According to PET-OMat-S (machine-learned potential), ZrCoAs (space group F-43m) has a bulk modulus of 134 GPa.
According to PBEsol, ZrIrPtNi (space group No. 47) has a bulk modulus of 244 GPa.